Simulation summary

| Crystal | Symmetry | Case | Functional | Volume [Å³ per atom] |
|---|---|---|---|---|
| Ge5Si3 | Amm2 | at 5 GPa | SCAN | 20 |